First-principles data

When (111) cleavage with Bi replacing Cu atoms at the fracture plane in copper [Fm-3m, No. 225] (1 Bi per 2 primitive in-plane unit cells (planar density 9.04 × 10¹⁴ cm⁻²), electrically neutral cell, fracture plane between layers initially 2.06 Å apart) is calculated with PBEsol on rescaled r2SCAN geometries (remark: the same calculation in r2SCAN missed its lab check; the guests by themselves already part the crystal), the segregation energy per Bi atom from the bulk to the relaxed fracture surface (negative for an embrittler) is -1.49 eV and the relative change in relaxed W_sep vs. the pure crystal is -66.0 %.